Computed values

LDA run on InAsS₄ in I4̄ finished: average electron effective mass = 0.77 m_e
SCAN run on Mg₂CdS₂Se in Cmc2₁ finished: average electron effective mass = 0.24 m_e